Computed values

formula & symmetry & theory & remark & Pugh's ratio B/G & longitudinal wave speed c$_L$ [km s⁻¹] & shear wave velocity [km s⁻¹] & average sound velocity [km s⁻¹] & Debye temperature θ$_D$ [K] & κ$_{min}$ [W/m-K] \\
\hline
NdTaO$_4$ & P2/c & r2SCAN & - & 2.22 & 5.60 & 2.97 & 3.32 & 418 & 1.1 \\
KTaS5 & P21/c & r2SCAN & - & 2.03 & 2.96 & 1.62 & 1.80 & 186 & 0.42 \\
Zr$_4$AlGe & P4/mcc & r2SCAN & metallic, and in good metals electrons carry most of the heat & 1.55 & 5.82 & 3.43 & 3.80 & 413 & 0.94 \\
ScMg$_{14}$Zn & P4/mmm & r2SCAN & metallic, and in good metals electrons carry most of the heat & 2.30 & 5.57 & 2.92 & 3.26 & 347 & 0.81 \\
Sr$_5$Rh$_2$ & C2/c & r2SCAN & metallic, and in good metals electrons carry most of the heat & 1.94 & 3.20 & 1.77 & 1.97 & 181 & 0.36 \\
Y$_2$Co$_2$Te & P6$_3$/mmc & r2SCAN & metallic, and in good metals electrons carry most of the heat & 1.93 & 4.72 & 2.61 & 2.91 & 308 & 0.70 \\
La3Pt2Cu2Si4 & Immm & r2SCAN & metallic, and in good metals electrons carry most of the heat & 2.11 & 4.64 & 2.50 & 2.79 & 307 & 0.73 \\
Bi2Ti4O11 & C2/c & r2SCAN & - & 1.85 & 5.88 & 3.29 & 3.67 & 473 & 1.3 \\